LuScV$_2$O$_8$ in I-4m2 by DFT-HSE06 → calculated band gap 4.40 eV
MgPt2Ni in Cmmm by PBEsol+DMFT → largest lasting moment of a d shell in the paramagnet 0.329 μB, largest instantaneous moment of a d shell 1.052 μB, mass enhancement of the quasiparticles 1.678
Cu$_2$VTeS$_3$ in Cm, biaxially strained by +0.75% in the (001) plane by r2SCAN+D3(BJ) → lattice constant a 7.592 Å, lattice constant b 7.908 Å, lattice constant c 5.122 Å, density 4.353 g/cm³, mean distance to the nearest neighbour 2.244 Å, shortest distance from Te to its first shell of neighbours 2.543 Å
Hf$_3$S$_4$Te$_2$ in P-3m1 by r2SCAN+rVV10 → volume 25.0 Å³ per atom
Hf$_2$ZrTiN$_4$ in Cmmm by DFT-HSE06 → calculated band gap 0.00 eV
AlB$_3$N$_4$ in P-4m2, under 6 GPa by DFT (LDA) → calculated smallest direct gap 3.445 eV
KRhSe2 in P-3m1, on the lattice of KRhS2 by DFT-HSE06 → mean distance to the nearest neighbour 2.605 Å, mean distance from the Se site to its 3 nearest neighbours 2.449 Å
Ba2RuAlO6 in Fm-3m by rev-vdW-DF2 (remark: not the ground state) → net moment 0.29 μB per atom